ordered Ga0.25Al0.75P0.25Sb0.25As0.5 [Amm2, #38], +3.6% biaxial strain in the (001) plane, other dimensions held | SevenNet-0+D3(BJ) (machine-learned potential) | energy relative to the unstrained cell: 27.03 meV/atom | mean in-plane stress, positive in tension: 4.763 GPa
wurtzite CdSe [P63mc], +3% uniaxial strain along [0001] | LAK | energy relative to the unstrained cell: 5.508 meV/atom | uniaxial stress, positive in tension: 1.906 GPa
VCoO4 [Cmmm, #65], +1% biaxial strain in the (010) plane, other dimensions held | CHGNet 0.3.0 (machine-learned potential) | energy relative to the unstrained cell: 1.774 meV/atom | mean in-plane stress, positive in tension: 2.821 GPa
ordered MoS1.75Se0.25 [P3m1, #156], -1.5% biaxial strain in the (0001) plane, other dimensions held | MACE-MPA-0+D3(BJ) (machine-learned potential) | energy relative to the unstrained cell: 9.536 meV/atom | mean in-plane stress, positive in tension: -5.894 GPa